crystal & space group & functional & remark & carrier thermal conductivity LσT at room temperature calculated with PBEsol [W/m-K] & bulk/shear modulus ratio & speed of sound (longitudinal) [km s⁻¹] & shear wave velocity [km s⁻¹] & average sound velocity [km s⁻¹] & T_Debye [K] & amorphous limit of the lattice thermal conductivity [W/m-K] \\
\hline
Ti5As3 & Pnma & r²SCAN & metallic, and in good metals electrons carry most of the heat & 2.6 & 2.43 & 6.08 & 3.14 & 3.51 & 415 & 1.1 \\